We ran r2SCAN on HSE06 geometries on the Hg_Al defect in AlN (charge 0, spin 1/2, about C3v symmetry, nucleus: N with 3 Al at 1.89 Å and 1 Hg at 2.27 Å, with the most spin) and found that its ¹⁴N NQCC is 4.95 MHz and its net unpaired spin inside the atomic Voronoi polyhedron is 0.490 electrons.